Simulation summary

compound  space group  system  method  remark  result
the product complex of the gas-phase ligand exchange Pt(MeCp)(CH3)3 + BH3 → PtH(MeCp)(CH3)2 + BH2CH3  -  singlet  r2SCAN-D4//ωB97X-D3(BJ)  not checked against measurements  H − H(separated reactants) at 298 K -97.4 kJ mol⁻¹
gaseous GeMe3(iPr)  -  -  PBE0-D3(BJ)  -  electric dipole moment 0.13 D; energy of the highest occupied molecular orbital -7.28 eV; calculated HOMO-LUMO separation 7.02 eV; vibrational zero-point energy 533.5 kJ mol⁻¹; standard entropy S° at 298 K 449 J/(mol K); harmonic ν̃ of the most intense IR band 835 cm⁻¹
a-InGaZnO (In:Ga:Zn = 5:1:3)  -  O atom (bonded to 4 In; to 3 In without the defect; 3.73 Å from the defect) at an O vacancy holding one H (charge -1; as H on metal; the missing O was bonded to 3 In and 1 Zn; nearest metals In at 1.9 Å, Zn at 2.3 Å, In at 2.3 Å, In at 2.5 Å and In at 3.7 Å)  HSE06 on r2SCAN geometries  such values missed their lab check; a learned potential made the glass; it may ionize in a larger cell; metals trap two of the electrons, and in HSE06 such forms are almost never as stable as charge +1  nuclear quadrupole coupling constant C_Q of ¹⁷O 2.29 MHz
a (111) superlattice of perovskite SrTiO3 and CaZrO3  -  1 and 1 cation planes in turn, stress-free, space group Pc, pseudocubic axes a ≤ b ≤ c  PBEsol on r2SCAN+rVV10 geometries  not checked against measurements  mean Z*aa(Zr) 6.36 e; bb component of the Born effective charge tensor averaged over Zr sites 6.35 e; mean Zr Born charge Z* parallel to the c axis 6.35 e; mean Z*aa(Ti) 6.48 e; bb component of the Born effective charge tensor averaged over Ti sites 6.45 e; mean Ti Born charge Z* parallel to the c axis 6.45 e
AlZr3  Pm-3m  stoichiometric composition  RPBE + transition-state theory with r2SCAN vibrations  the same calculation in r2SCAN missed its lab check on diffusion in compounds; leaves out a mechanism that could be faster; a lower path may exist  diffusion activation energy Q of Zr for net transport, not tracer diffusion, at 300 °C 2.96 eV; base-10 logarithm of the net-transport diffusion coefficient of zirconium, as distinct from its tracer value, in cm²/s at 100 °C -40.5; base-10 logarithm of the net-transport diffusion coefficient of zirconium, as distinct from its tracer value, in cm²/s at 300 °C -26.6; base-10 logarithm of the net-transport diffusion coefficient of zirconium, as distinct from its tracer value, in cm²/s at 400 °C -22.7
reaction CHC* → CH* + C* on Ru(0001) precovered with 3.9 CN per nm²  -  slab area 1.02 × 10⁻¹⁴ cm² per cell  harmonic transition-state theory on rev-vdW-DF2  this method missed its lab check on clean surfaces' barriers  decadic logarithm of the forward rate coefficient in s⁻¹ at 200 °C 1.9; decadic logarithm of the forward rate coefficient in s⁻¹ at 300 °C 3.8; decadic logarithm of the forward rate coefficient in s⁻¹ at 400 °C 5.2; log₁₀(k_−1/s⁻¹), reverse step, per site with θ = 1 for each reacting adsorbate, T = 300 °C 3.0
ZnCl2 (bulk)  Pna21  etch reaction ZnCl2(s) + HNMe2(g) → ZnCl(NMe2)(g) + HCl(g)  ωB97M-V//r2SCAN+rVV10  only r2SCAN+rVV10 has a lab check's verdict  overall reaction energy, normalized per atom removed 2.86 eV
germanium (Ge)  Fd-3m  Ar occupying an interstitial site at a (111) extrinsic fault, 0 charge state, referenced to its preferred site in the bulk  r2SCAN (VASP)  not checked against measurements  segregation energy at a site with 4 germanium neighbours, 0.4 Å from the fault centre 0.008 eV; segregation energy at a site with 6 germanium neighbours, 3.3 Å from the fault centre -1.454 eV; segregation energy at a site with 4 germanium neighbours, 9.4 Å from the fault centre 0.000 eV
Hf_Ni in NiSi(111) (Ni/Si-terminated, site depth 0.5 Å)  -  unit cell with b < a < c  rev-vdW-DF2  metastable, as a structure with a displaced host atom lies lower  height of Hf relative to the top atomic plane of the clean surface -0.24 Å; displacement Δr of Hf from its nominal lattice site 0.49 Å; distance between Hf and the closest Si atom 2.66 Å; distance between Hf and the closest Ni atom 2.72 Å; Bader net atomic charge Q(Hf) 1.42 e; maximum host-atom displacement Δr_max 0.87 Å
titanium (Ti)  P63/mmc  point defect Al_Ti  PBEsol on r2SCAN geometries  not checked against measurements  dissolution energy of Al, referenced to bulk Al -0.89 eV
pristine RuAl(110)  -  reacted GaMe3 (split into CH3Ga (on Ru), CH3 (on Ru) and CH3 (on Al and Ru)), adsorption density 1.00 nm⁻²  r2SCAN on r2SCAN+rVV10 geometries  other products may be lower  work function (WF) of the surface with the adsorbed species 4.13 eV
amorphous Al2O3 with 7.2 OH per nm²  -  F atom (bonded to Al of the surface) of reacted HF (split into F (on Al) and H (on O)), coverage 0.90 per nm²  r2SCAN ΔSCF on r2SCAN+rVV10 geometries  not checked against measurements; one small patch, and a learned potential made the glass; the surface is metastable, as it has a lower form; other products may be lower  EB(F 1s) − EB(F 1s, F bonded to H in HF gas) -4.39 eV; F 1s initial-state shift vs. H-bound F in HF(g) -2.06 eV; core-hole screening part of the F 1s CLS relative to F bonded to H in an isolated HF molecule -2.33 eV
gas-phase ion-pair formation e⁻ + InH2Ph → InH2⁺ + Ph⁻ + e⁻  -  -  r2SCAN-D4//ωB97X-D3(BJ)  not checked against measurements  minimum energy thermochemically required for the reaction at 0 K 8.84 eV
gaseous Te(CF3)Cl  -  name: chloro(trifluoromethyl)tellurium  ωB97M-V//ωB97X-D3(BJ)  -  tellurium 5p content of the orbital vacated by vertical electron removal 83 %; chlorine 3p content of the orbital vacated by vertical electron removal 14 %; root-mean-square (RMS) radius of the orbital from which the electron is removed in vertical ionization 1.7 Å
a-Si3N4 with an areal density of 4.3 per nm² for NH2 and 4.3 per nm² for NH  -  reaction N-[C2H6ClSi]* + HfCl4 → N-HfCl3* + [C2H6ClSi]Cl at a full inhibitor layer of dichlorodimethylsilane (bound by SiMe2Cl2 + H* → SiC2H6Cl* + HCl; 2.6 per nm²), 1.16 nm² of surface per supercell  rev-vdW-DF2//r2SCAN+rVV10  not checked against measurements; a higher saddle may lie on the way; its edge-sharing tetrahedra may be unusually reactive; one patch of a glass that a learned potential made; the slab has a lower form  TS energy relative to separated reactants 2.61 eV; energy barrier with respect to the adsorbed state 3.13 eV
perovskite-phase CaTiO3 with La occupying 2 of the Ca sites and Al occupying 2 of the Ti sites in 8 formula units  -  SG P1, 1 SQS cell, unstressed, pc axes a ≤ b ≤ c  r2SCAN+rVV10  not checked against measurements  lattice parameter along the a axis 3.804 Å; b-axis lattice constant 3.806 Å; lattice parameter c 3.818 Å; V/f.u. 55.27 Å^3
O-site N dopant in low-density a-InGaZnO4 (5.53 g/cc)  -  fourfold-coordinated O site, originally 1.86 Å from Ga, 1.94 Å from Zn, 2.32 and 2.40 Å from two In  HSE06  a learned potential made the glass; not checked against measurements, and a related check on crystals missed; the RPA puts such levels lower in energy; one site in one model  E_CBM - E(+1/-1) 1.06 eV
bulk ZnF2  P42/mnm  etch reaction ZnF2(s) + HI(g) → ZnFI(g) + HF(g)  ωB97M-V//r2SCAN+rVV10  only r2SCAN+rVV10 has a lab check's verdict  overall reaction energy, normalized per atom removed 1.76 eV
clean Cu(111)  -  Cl atom (bonded to 3 Cu of the surface) of reacted ZnCl2 (split into ClZn (on Cu) and Cl (on Cu)), adsorption density 1.14 nm⁻²  r2SCAN on r2SCAN+rVV10 geometries  other products may be lower  ground-state Bader charge of Cl -0.52 e; Bader charge of Cl with the core hole (hole charge included) -0.02 e; Bader electron gain ΔN of the adsorbate in response to core ionization (overestimates the transferred charge) 0.54
clean Ge-terminated Si(001)-(2×1)  -  reaction Ga (second layer) + Ge (top layer) → Ga (top layer) + Ge (second layer) (direct exchange between the top two layers; the two bonded atoms swap places directly, with no adatom or vacancy to help), slab model with a 2.36 nm² lateral cell  transition-state theory on HSE06-D3(BJ)//r2SCAN+rVV10  not checked against measurements; its electronic state is in doubt  log10 k (s⁻¹) for barrier crossing starting from an intermediate, 400 °C 5.3; log10 k (s⁻¹) for barrier crossing starting from an intermediate, 600 °C 7.2; log10 k (s⁻¹) for barrier crossing starting from an intermediate, 800 °C 8.3; log10 k (s⁻¹) for barrier crossing starting from an intermediate, 1000 °C 9.1
a shorted capacitor of wurtzite Al0.67Sc0.33N (0001) between Ti-ended TiC(111) electrodes  -  8 cation planes thick, ordered alloy with zigzag chains of the rarer cation, rock-salt TiC strained to fit the film, abrupt single-domain model  PBEsol with a finer k-mesh on r2SCAN+rVV10 geometries  the same calculation in r2SCAN+rVV10 missed its lab check; the electrode is strained by up to 7.1%; a band edge is near the Fermi level in r2SCAN+rVV10, so carriers may spill into the film; includes any change in the interface's bonding  n-type SBH difference between polarization states (away from minus toward the electrode) 0.39 eV
gas-phase reaction W(NtBu)2(OiPr)2 → W(NtBu)2H(OiPr) + Me2CO  -  -  transition-state theory on ωB97M(2)//PBE0-D3(BJ)  not checked against measurements  log10 k_uni (s⁻¹) in the high-pressure limit at 200 °C -3.5; log10 k_uni (s⁻¹) in the high-pressure limit at 300 °C -0.5; log10 k_uni (s⁻¹) in the high-pressure limit at 400 °C 1.6
a-HfO2 with an OH site density of 6.7 sites/nm²  -  Mo(CO)6 adsorbed, 1.19 nm² of surface per supercell  transition-state theory on optB88-vdW//r2SCAN+rVV10  not checked against measurements; one patch of a glass that a learned potential made  Arrhenius activation energy for molecular desorption (250 °C) 0.72 eV; log10[k_des,mol (s⁻¹)] at 150 °C 8.3; log10[k_des,mol (s⁻¹)] at 250 °C 9.9; log10[k_des,mol (s⁻¹)] at 350 °C 11.0; log10[k_des,mol (s⁻¹)] at 450 °C 11.8
NH2N(a) → NH2(a) + N(a) on the Rh(211) facet  -  -  harmonic transition-state theory on r2SCAN+rVV10//rev-vdW-DF2  the same calculation in rev-vdW-DF2 missed its lab check on barriers; the slab's lower magnetic state isn't used  decadic logarithm of the forward rate coefficient in s⁻¹ at 200 °C 8.3; decadic logarithm of the forward rate coefficient in s⁻¹ at 300 °C 9.0; decadic logarithm of the forward rate coefficient in s⁻¹ at 400 °C 9.4; log₁₀(k_−1/s⁻¹), reverse step, per site with θ = 1 for each reacting adsorbate, T = 300 °C -6.9